DFT results

Task: estimate the r2SCAN result for Zr4Ta2C5 (C2/m, monoclinic).
Answer: formation energy per atom -0.98 eV per atom

Q: What does SevenNet-0 (machine-learned potential) give for Tl5BiSe4 (C2/m, monoclinic)?
A: The formation energy per atom is -0.42 eV per atom.